Computed values

Mg4HfSiO8 (C2/m) by r2SCAN (remark: doubtful: it includes the strain energy of another functional's geometry) => enthalpy of formation -3.12 eV atom⁻¹
Ti3AlC2 MAX phase by RPBE (remark: doubtful: it includes the strain energy of another functional's geometry) => enthalpy of formation -0.79 eV atom⁻¹
Ge1 O3 Sn1 (Amm2) by RPBE (remark: doubtful: it includes the strain energy of another functional's geometry) => enthalpy of formation -1.03 eV atom⁻¹
Si4 Ta1 V1 (P2) by LDA => enthalpy of formation -0.55 eV atom⁻¹
Al3 B3 N4 P2 (Amm2) by PBE+D3(BJ) => enthalpy of formation -0.24 eV atom⁻¹
ZrNbN2 (P3m1) by LAK (remark: doubtful: it includes the strain energy of another functional's geometry) => enthalpy of formation -1.35 eV atom⁻¹
TcO2 (I41/amd) by MACE-MPA-0 (machine-learned potential) => enthalpy of formation -1.38 eV atom⁻¹ [expt.: TcO2 (P21/c): formation enthalpy = -434.3 kJ/mol (298 K)]
ordered Hf0.5Zr0.5Si (P21/c) by PBE (remark: doubtful: it includes the strain energy of another functional's geometry) => enthalpy of formation -0.90 eV atom⁻¹
Nb2 S5 (C2/m) by MACE-MPA-0 (machine-learned potential) => enthalpy of formation -0.61 eV atom⁻¹
ReSbBr (P-6m2) by optB88-vdW (remark: doubtful: it includes the strain energy of another functional's geometry) => enthalpy of formation 0.48 eV atom⁻¹
ordered Ta0.25Nb0.75O2 (C2/m) by revPBE (remark: doubtful: it includes the strain energy of another functional's geometry) => enthalpy of formation -2.44 eV atom⁻¹
Hf1 O6 Sn1 Sr2 (I4/m) by PBEsol => enthalpy of formation -2.94 eV atom⁻¹